Simulation summary

the reaction Ir(CH2CHCH)(CO)3* → Ir(CO)3* + CH2CHCH* on Ir(111) / rev-vdW-DF2 / r(Ir···C) of the scissile bond in the transition structure 2.36 angstrom / ν‡ (magnitude of the imaginary frequency, fixed slab) 130 cm-1 / net Bader charge of the adsorbate at the transition state -0.38 e / ZPE correction to Ea,fwd -0.06 eV